[HSE06] Si, germanium-phosphorus pair (Ge_Si–P_Si): total magnetisation (charge state +1) = 0 Bohr magnetons
[r2SCAN with HSE06 band edges] Ba6Sc2Al4O15 [P2/c, No. 13], oxygen monovacancy, 4g site at (0.32, 0.18, 0.69) (remark: further charges may be stable): zero-phonon line energy E_ZPL for capture of a hole by the defect with charge 0 = 3.43 eV, Franck–Condon relaxation energy on hole trapping by the 0 charge state = 0.98 eV, avg. phonon energy (h⁺ capture at q = 0) = 63 meV, lower bound on the Huang–Rhys factor S for hole capture in charge state 0 = 15.6, classical hole capture barrier (q = 0) = 1.52 eV, vertical emission energy for radiative hole capture by the 0 state = 2.44 eV